the gas-phase protolysis Pt(MeCp)(CH3)3 + N2H4 → Pt(NH2NH)(MeCp)(CH3)2 + CH4 was studied in ωB97X-D3(BJ), where its new Pt–N bond length in the first product equals 2.01 Å, its MBO of the newly formed Pt–N bond in product 1 equals 0.90, its Hirshfeld stockholder charge on the first product's platinum atom equals 0.51 e, its length of the newly formed H–C bond in the second product equals 1.10 Å and its Mayer bond order of the second product's new hydrogen–carbon bond equals 1.00.